First-principles data

UPa₃Rb₄S₁₂ (Im-3m, cubic) was studied in r²SCAN+rVV10, where its electron density-of-states effective mass equals 7.4 m0, its effective density of states in the conduction band at room temperature equals 5.1e+20 per cm³, its spacing of the two lowest conduction bands in the spin channel of the CBM equals 0.00 eV, its hole eff. mass equals 0.65 m0, its hole DOS mass mdh equals 3.2 m0 and its 300 K effective density of valence-band states NV equals 1.5e+20 per cm³. Within DFT-r2SCAN, AlZn₃Sc₂ (Fmmm, orthorhombic) is found to have a heat of formation of -0.44 eV per atom.